Calculated properties

## V3Mn2ReCo3Pt3 (#2)
vdW-DF2 results
remark: doubtful
calculated band gap: 0.00 eV